## Ru(0001) surface with a 1/4 ML p(2×2) oxygen adlayer in hcp hollow sites, surface Ru atom (bonded to 9 Ru, and to 2 C of the adsorbate; 1.2 Å below the adsorbate-free surface's top heavy atom) beside intact adsorbed CpH, coverage 0.99 per nm²
r2SCAN on r2SCAN+rVV10 geometries results
remark: a bond of the surface opens
Bader charge of Ru (ground state): 0.11 e
Bader charge of Ru (with the core hole, counting its charge): -0.21 e

## cubic AlSc (Pm3̄m, cubic), substitutional Ru impurity at the Sc site (Ru_Sc)
r2SCAN results
Bader charge of Ru: -3.38 e
magnetic moment of Ru: 0 μB
relaxation volume: -8.3 Å³
shortest Ru-Al distance: 2.60 Å

## cubic rhodium aluminide (Pm3̄m, cubic), Ru diffusing by the vacancy mechanism, starting from Ru on Al's site and a vacancy of Al, whose lowest pair has Ru moved to Rh's site
r2SCAN results
Bader charge of Ru (in the lowest state): -1.78 e
magnetic moment of Ru (in the lowest state): 0 μB
relaxation volume (in the lowest state): -3.8 Å³
shortest Ru-Al distance (in the lowest state): 2.52 Å
shortest Ru-Rh distance (in the lowest state): 2.57 Å

## cubic nickel disilicide (Fm3̄m, cubic), Ruᵢ migration
r2SCAN results
Bader charge of Ru (at the transition state): -1.12 e
magnetic moment of Ru (at the transition state): 0 μB
relaxation volume (at the transition state): 16.5 Å³
shortest Ru-Si distance (at the transition state): 2.23 Å
shortest Ru-Ni distance (at the transition state): 2.47 Å